Simulation summary

Task: estimate the scalar-relativistic LDA result for an isolated pair of neutral Ni and Y atoms (lowest electronic state found, head-on collision, by centre-of-mass energy) (remark: not checked against measurements).
Answer: r_min at 1000 eV 0.595 angstrom and r_min at 3000 eV 0.415 angstrom

Task: estimate the optB88-vdW//rev-vdW-DF2 result for the reaction Ir(hfac)(CO)2* + O* → Ir(CF3C(O)CC(CF3)O)(CO)2* + OH* on Ir(211) (hfac: hexafluoroacetylacetonate) (remark: the same calculation in rev-vdW-DF2 missed its lab check).
Answer: reaction barrier referenced to the separately adsorbed reactants 2.23 eV

Task: estimate the HSE06 on r2SCAN geometries result for an O atom (bonded to 1 In and 3 Zn; 2.68 Å from the defect) at an O vacancy (charge 0; the missing O was bonded to 1 In and 3 Zn; nearest metals Zn at 1.6 Å, In at 1.7 Å, Zn at 1.8 Å, Zn at 2.8 Å and Zn at 3.3 Å) in a-InGaZnO4 (remark: such values missed their lab check; a learned potential made the glass; includes a lasting rearrangement of the glass).
Answer: C_Q(¹⁷O) 3.77 MHz

Q: What does DD-PBE0 on HSE06 geometries give for a W atom occupying a Si lattice site in 4H-silicon carbide (space group P63mc) (4H polytype, charge -1, spin 3/2, on the hexagonal site of Si, about C3v symmetry, nucleus: Si with 4 C at 1.85 to 1.90 Å, 3.11 Å from the atom with the most spin, mean of 6 alike)?
A: The spin density integrated over the atom's Voronoi cell is 0.038 electrons.

Q: What does r2SCAN on r2SCAN+rVV10 geometries give for a C atom (in C6H5S; bonded to H and 2 C, and to W of the surface; C-C 1.44 Å, C-surface W 2.53 Å; one of 2 alike) of reacted PhSH (split into C6H5S (on W) and H (on W)) on bare W(110) surface (θ = 0.88 nm⁻²) (remark: other products may be lower)?
A: The Bader atomic charge q(C) in the electronic ground state is -0.21 e, the q_Bader(C) with the core hole (hole charge included) is -1.23 e and the adsorbate Bader electron gain in the core-hole state (overstates charge transfer) is 0.85.

Q: What does RPBE//rev-vdW-DF2 give for MoO2I2* + Al* → MoO2I* + AlI* over Mo(321) at an Al precoverage of 5.4 per nm² (periodic surface cell of 1.11 square nanometres)?
A: The change in apparent activation energy relative to the clean surface, both measured from the gas phase is 1.74 eV.

Task: estimate the r2SCAN result for a Ga atom (neighbours O at 1.86, 1.89 and 1.91 Å; nearest metal Zn at 2.80 Å; 2.72 Å from the defect) with the most spin in its sphere at an O vacancy holding one H (charge 0; as H on metal; the missing O was bonded to 2 Ga and 1 Zn; nearest metals Zn at 1.9 Å, Ga at 2.0 Å, Ga at 2.5 Å, Ga at 2.7 Å and Ga at 3.2 Å) in amorphous ternary oxide containing gallium and zinc in a mole ratio of 2 to 1 (remark: not checked against measurements; a learned potential made the glass; this method's Ga and In couplings were 30 to 70% too small in two measured radicals; the isotropic part lacks core polarization; this form is never the stable one in HSE06).
Answer: isotropic ⁶⁹Ga hyperfine interaction A_iso 3253 MHz, principal hyperfine parameter Aii(⁶⁹Ga), smallest by absolute value 3181 MHz, principal ⁶⁹Ga hyperfine coupling constant of intermediate magnitude 3182 MHz and ⁶⁹Ga hyperfine principal value (largest in magnitude) 3396 MHz

Q: What does a collision-limit estimate on ωB97M(2)//PBE0-D3(BJ) give for the gas-phase reaction Rh(C5Me5)(chd) → Rh(chd) + C5Me5 (chd: 1,3-cyclohexadiene) (remark: not checked against measurements; far from the other functionals; a structure keeps a stray imaginary mode)?
A: The log10(k∞,max/s⁻¹) at 200 °C is -32.0, the log10(k∞,max/s⁻¹) at 300 °C is -22.7 and the log10(k∞,max/s⁻¹) at 400 °C is -16.1.